Task: estimate the r²SCAN result for CaPt2AuSi (space group P4/nmm).
Answer: enthalpy of formation -0.83 eV per atom

Q: What does r²SCAN give for KAlSeCl2 (space group #46)?
A: The enthalpy of formation is -1.72 eV per atom.

Q: What does r²SCAN give for MgCo4Zn (space group #216)?
A: The enthalpy of formation is 0.07 eV per atom.

Task: estimate the r²SCAN+U result for BiFe3O6 (space group #146).
Answer: enthalpy of formation -1.55 eV per atom

Task: estimate the r²SCAN+U+rVV10 result for Mn4AsBr5 (space group #5).
Answer: enthalpy of formation -0.91 eV per atom

Task: estimate the r²SCAN+U+rVV10 result for double perovskite NiMnSc2O6.
Answer: enthalpy of formation -2.79 eV per atom

Task: estimate the r²SCAN+rVV10 result for YI9 (space group R-3c).
Answer: enthalpy of formation -0.55 eV per atom

Q: What does r²SCAN give for Na3VO4·3H2O (space group R3)?
A: The enthalpy of formation is -1.68 eV per atom.

Task: estimate the r²SCAN result for gadolinium borate (GdBO3) (space group #62).
Answer: enthalpy of formation -2.84 eV per atom

Task: estimate the r²SCAN result for Cs2InGaH4 (space group #11).
Answer: enthalpy of formation -0.28 eV per atom

Q: What does r²SCAN give for Ca3La3Lu3Ir (space group #194)?
A: The enthalpy of formation is -0.15 eV per atom.

Q: What does r²SCAN give for Ce2MgB6C3 (space group #191)?
A: The enthalpy of formation is -0.49 eV per atom.

Q: What does GGA-PBE give for Cd2SiO4 (space group I-42d)?
A: The enthalpy of formation is -1.81 eV per atom.

Q: What does r²SCAN+rVV10 give for CoMoTeO6 (space group #18)?
A: The enthalpy of formation is -1.59 eV per atom.

As measured, RbSCN (Pbcm) has a formation enthalpy of -54 kcal/mol (thiocyanate).
Task: estimate the r²SCAN result for rubidium thiocyanate (RbSCN) (space group #57).
Answer: enthalpy of formation -0.53 eV per atom

Q: What does r²SCAN give for Cs3AgSe2 (space group #72)?
A: The enthalpy of formation is -1.00 eV per atom.

Q: What does r²SCAN give for Mn2TlSbTe (space group #99)?
A: The enthalpy of formation is -0.32 eV per atom.

Task: estimate the r²SCAN result for Sc2CoIn (space group #123).
Answer: enthalpy of formation -0.47 eV per atom

Q: What does r²SCAN give for La4Sn9Ge (space group #38)?
A: The enthalpy of formation is -0.62 eV per atom.

Task: estimate the r²SCAN+U result for La4Co3TiO12 (space group #2).
Answer: enthalpy of formation -2.90 eV per atom

Q: What does r²SCAN+rVV10 give for CdZnTe2 (space group #160)?
A: The enthalpy of formation is -0.50 eV per atom.

Task: estimate the r²SCAN result for La2MgAl2 (space group #127) (no spin).
Answer: enthalpy of formation -0.32 eV per atom

Q: What does GGA-PBE give for Na2LuIO6 (space group #14)?
A: The enthalpy of formation is -1.62 eV per atom.

Task: estimate the HSE06+D3 result for LaZrO2N (space group #19).
Answer: enthalpy of formation -3.00 eV per atom